monoclinic Ti$_2$W$_3$Cu (C2, no. 5); DFT (LDA); atomic volume 14.9 Å³/atom
antiperovskite Yb$_3$SnO; DFT-PBE; bulk modulus B 62 GPa
tetragonal HfZrSiGeO$_8$ (I$\bar{4}$m2, no. 119); SevenNet-0 (machine-learned potential); formation energy per atom -2.87 eV/atom
CuMnSb (I-4m2), -1% biaxial strain in the (001) plane; MACE-MPA-0 (machine-learned potential); E(ε) − E(0) 1.042 meV/atom; average of the two in-plane principal stresses (tension taken as positive) -0.878 GPa
ZrMo2ReS8 (P3m1), -1.2% biaxial strain in the (0001) plane; PBE+D3(BJ); strain along the (0001) plane normal 0.264 %
Ge2Sb2Te5 (Cm); DFT-PBE; theoretical density 5.875 g/cc; nearest-neighbor distance averaged over all atoms 2.848 Å; length of lattice vector a 13.68 Å; b-axis lattice constant 6.121 Å; c lattice constant 9.654 Å; cell angle beta (conventional cell) 134.1 deg [measured: Ge2Sb2Te5 (trigonal, P-3m1): density 6.35 g/cm³ (single crystal, X-ray density)]
monoclinic PdNi$_3$Sn$_2$Si$_2$ (Pm, no. 6); DFT-PBEsol; density of electronic states g(E) within roughly 0.2 eV on either side of the Fermi level 0.425 states/eV per atom
orthorhombic WMoSe$_6$ (Amm2, no. 38); optB86b-vdW; density of electronic states g(E) within roughly 0.2 eV on either side of the Fermi level 0.518 states/eV per atom